First-principles data

* B$_{8}$P$_{7}$N in No. 156: LDA (remark: doubtful: it includes the strain energy of another functional's geometry) energy of mixing ΔE$_{mix}$ (reference states: BN and BP, both in space group P63mc) 171.6 meV atom⁻¹